First-principles data

- ordered Ba$_{0.1}$Ca$_{0.9}$Ir$_{2}$ [P$\bar{3}$m1]: r²SCAN magnetic moment per atom 0.00 μ_B/atom